Simulation summary

calcium zinc silicide (CaZn<sub>2</sub>Si<sub>2</sub>) [Imm2, No. 44], Si<sub>i</sub><sup>0</sup>, 25-site supercell by optB88-vdW → electronic DOS in a window of about ±0.4 eV centered on the Fermi energy 0.271 states/eV per atom
niobium aluminum nitride (NbAlN<sub>2</sub>) [P-3m1, No. 164], at a (0001) biaxial strain of +2.4%, indices referred to the ordered structure's axes by PW91 → electronic DOS in a window of about ±0.4 eV centered on the Fermi energy 0.282 states/eV per atom
lithium cadmium carbide (LiCdC<sub>12</sub>) [P6/mmm, No. 191], In<sub>Cd</sub>, 1/4 substitution by vdW-DF-cx → electronic DOS in a window of about ±0.4 eV centered on the Fermi energy 0.172 states/eV per atom
copper(II) oxide [P4<sub>2</sub>/mmc, No. 131], +1% biaxial strain in the (001) plane by PBE+D3(BJ) → electronic DOS in a window of about ±0.4 eV centered on the Fermi energy 0.582 states/eV per atom
C15 Pt<sub>2</sub>Ca [Fd-3m, No. 227], B<sub>i</sub><sup>0</sup>, 24-site supercell by DFT-PBEsol → electronic DOS in a window of about ±0.4 eV centered on the Fermi energy 0.552 states/eV per atom
MoTaS<sub>2</sub>Se<sub>2</sub> [P-6m2, No. 187] by vdW-DF-cx (remark: doubtful) → electronic DOS in a window of about ±0.4 eV centered on the Fermi energy 0.387 states/eV per atom
titanium zirconium nitride (Ti<sub>2</sub>ZrN<sub>3</sub>) [I4/mmm, No. 139], Sn<sub>Ti</sub>, 1/10 substitution by DFT (LDA) → electronic DOS in a window of about ±0.4 eV centered on the Fermi energy 0.374 states/eV per atom
ferrous iodide [P-3m1, No. 164], v<sub>I</sub><sup>0</sup>, 24-site supercell by rev-vdW-DF2 → electronic DOS in a window of about ±0.4 eV centered on the Fermi energy 0.781 states/eV per atom, spin polarisation near the Fermi level -31.47 %, net spin magnetic moment per cell 0.818 μB, largest on-site spin moment 3.347 μB
SnSi3C2Ge2 [R3m], neutral Ge vacancy (3-fold site), 32-atom cell by GFN1-xTB (tight binding) → electronic DOS in a window of about ±0.4 eV centered on the Fermi energy 0.206 states/eV per atom
intermetallic TaWMo<sub>2</sub> [Cmm2, No. 35], Ti<sub>Ta</sub>, 25% Ti doping by DFT-r2SCAN → electronic DOS in a window of about ±0.4 eV centered on the Fermi energy 0.551 states/eV per atom
B2 CoFe [Pm-3m], neutral Co vacancy, 32-atom cell by DFT-PBE → electronic DOS in a window of about ±0.4 eV centered on the Fermi energy 0.614 states/eV per atom, spin polarisation near the Fermi level -52.59 %, net spin magnetic moment per cell 71.33 μB, largest on-site spin moment 2.910 μB
ordered Hf<sub>0.25</sub>Zr<sub>0.75</sub>C [Pm-3m, No. 221], Ti<sub>Zr</sub>, 1/12 substitution by DFT-r2SCAN → electronic DOS in a window of about ±0.4 eV centered on the Fermi energy 0.133 states/eV per atom
thorium cobalt silicide (ThCoSi<sub>3</sub>) [I4mm, No. 107], Al<sub>Si</sub> (5-fold site), 1/15 substitution by DFT-PBEsol → electronic DOS in a window of about ±0.4 eV centered on the Fermi energy 0.402 states/eV per atom
CaMgHf2P4 [P4/mmm], neutral Mg-on-Hf antisite, 64-atom cell by DFT-r2SCAN → electronic DOS in a window of about ±0.4 eV centered on the Fermi energy 0.251 states/eV per atom
intermetallic PdCd<sub>3</sub> [Pm-3m, No. 221], v<sub>Cd</sub><sup>0</sup>, 32-site supercell by DFT-r2SCAN → electronic DOS in a window of about ±0.4 eV centered on the Fermi energy 0.317 states/eV per atom
Sr3Fe2O5Cl2 [I4/mmm], Te substituting for Cl, 25% Te by DFT-PBEsol (remark: not the ground state) → electronic DOS in a window of about ±0.4 eV centered on the Fermi energy 0.333 states/eV per atom, spin polarisation near the Fermi level -28.12 %, net spin magnetic moment per cell 13.72 μB, largest on-site spin moment 2.768 μB
niobium tungsten silicide (Nb<sub>3</sub>WSi<sub>8</sub>) [Immm, No. 71], v<sub>Si</sub><sup>0</sup> (site 1 of 3), 36-site supercell by DFT-r2SCAN → electronic DOS in a window of about ±0.4 eV centered on the Fermi energy 0.327 states/eV per atom
Zr<sub>8</sub>CN<sub>7</sub> [C2/m, No. 12] by r²SCAN+rVV10 → electronic DOS in a window of about ±0.4 eV centered on the Fermi energy 0.292 states/eV per atom
Ge<sub>3</sub>C [R3m, No. 160] by AM05 → electronic DOS in a window of about ±0.4 eV centered on the Fermi energy 0.141 states/eV per atom
ordered Zr<sub>0.5</sub>Ti<sub>0.5</sub>N [R-3m, No. 166] by DFT-PBEsol → electronic DOS in a window of about ±0.4 eV centered on the Fermi energy 0.361 states/eV per atom
VMoB4 [Pmmm], neutral V-on-Mo antisite, 24-atom cell by DFT (LDA) → electronic DOS in a window of about ±0.4 eV centered on the Fermi energy 0.445 states/eV per atom
ordered TiW<sub>0.5</sub>Mo<sub>0.5</sub>Si<sub>2</sub> [Pmm2, No. 25] by DFT-PBEsol → electronic DOS in a window of about ±0.4 eV centered on the Fermi energy 0.458 states/eV per atom
La3InC [Pm-3m], neutral C vacancy, 40-atom cell by revPBE → electronic DOS in a window of about ±0.4 eV centered on the Fermi energy 0.760 states/eV per atom
tantalum tungsten sulfide (TaWS<sub>4</sub>) [P-6m2, No. 187], v<sub>W</sub><sup>0</sup>, 24-site supercell by DFT (LDA) → electronic DOS in a window of about ±0.4 eV centered on the Fermi energy 0.654 states/eV per atom